crystal; space group; theory; B_0 [GPa]
TaW4Mo; P2_1/m; PBEsol; 297
PtAu4Cu5; P4/mmm; PET-MAD-S 1.6 (machine-learned potential); 141
Y3MgZnGa; Cm; SevenNet-l3i5 (machine-learned potential); 58
CoCu2; Fm-3m; MACE-MPA-0 (machine-learned potential); 88